Compound	Symmetry	System	Theory	Remark	Result
TiAgB	Cmcm, No. 63	+2.4% equibiaxial strain in (100)	HSE	-	computed bandgap energy 0.0 eV
CdGeP$_{2}$ chalcopyrite	-	uniaxial strain ε = -1.5% along [001]	GGA-PBEsol	without LO-TO splitting	highest optical phonon frequency at Γ 381 cm^-1
Y$_{2}$HfAs$_{3}$	P$\bar{3}$m1, No. 164	-	r2SCAN+SOC	-	average volume per atom 23 A^3/atom
ScIrCoGa	F$\bar{4}$3m, No. 216	-	r²SCAN	-	density of states within about 0.2 eV of the Fermi energy 0.225 states/eV per atom; average Fermi velocity 3.150 10⁵ m/s; orientationally averaged unscreened plasma frequency 2.251 eV; bulk resistivity × MFP, directional mean 50.35 10⁻¹⁶ Ω m²